First-principles data

HSE03 gives Ir4Ga3Al [P4/mmm, #123] a density of states within about 0.4 eV of the Fermi energy of 0.250 states/eV per atom.